Simulation summary

We ran RPBE on GB diffusion of Zr in the Σ5 (210)[001] symmetric tilt GB of fcc Cu (remark: the same calculation in r2SCAN missed its lab check) and found that its E_seg relative to the most stable bulk Cu site (negative = bound) is -1.14 eV.